HSE predicts that triclinic C24H56BiI9N4 [P-1, triclinic] (uniaxial [010] strain of +1.5%) (remark: doubtful: the cell may not be fully relaxed) has a σ (uniaxial, tension positive) of 0.117 GPa.
optPBE-vdW gives rhombohedral CoF6Rh [R-3, rhombohedral] a magnetic moment of 0.50 Bohr magnetons per atom.